crystal; symmetry; case; theory; remark; result
monoclinic HfO2; -; Sr–Sr complex (Sr_Hf–Sr_Hf); HSE06; the host may rearrange around Sr_Hf–Sr_Hf(-2); total spin moment for q = -2 0 Bohr magnetons
Ca3PdAg2 (101); P4/mmm; terminated by CaAg over CaPd; r²SCAN; -; surface energy per unit area 0.82 J/m^2